First-principles data

crystal & system & theory & remark & length of the shortest adsorbate-to-surface N-W bond [Å] \\
\hline
adsorbed NH2 on bare W(110) & associative (non-dissociative) adsorption at 0.88 nm⁻² & rev-vdW-DF2 & at best metastable, as a reacted form is lower in r2SCAN+rVV10 & 2.17 \\